With r²SCAN, we obtain for BaHf4(PO4)6 (R-3) (at 300 K) a four phonon percent of heat carrying phonons scattering of 20 and a tunnelling percent of conductivity of 31.

With r2SCAN + spin-orbit coupling, we obtain for Ga₄Co₈Fe₃Sc (No. 166) a magnetic anisotropy constant of -0.047 MJ/m³ and a magnetic anisotropy energy of -0.0051 meV per magnetic atom.

With r²SCAN, we obtain for C14 Laves phase Re₂Er a lowest plasmon of 17.22 eV.

Calculations on MgTi2Pt2CuZn2 (P-4m2) with r²SCAN yield a field gradient's asymmetry (Zn) of 0.06.

With r²SCAN, we obtain for Pd₆NiMn (No. 123) a spin polarisation at Fermi level of -52 %.

Calculations on a native O interstitial in CdK₂O₂ (No. 60) with r2SCAN with HSE06 band edges yield a transition level below conduction band (-1/-2) of 0.33 eV.

With r²SCAN, we obtain for the 197Au Mössbauer spectrum of Al₂Au₂AgMgY₃ (No. 38) a quadrupole splitting (Au) of 2.56 mm/s, a field gradient Vzz (Au) of 23.9 ×10²¹ V/m² and a field gradient's asymmetry (Au) of 0.27.

With r²SCAN, we obtain for Sc2TiCo2 (Immm) a mean spins with what they induce (Ti) of 0.45 μB and a mean spins with what they induce (Co) of 0.20 μB.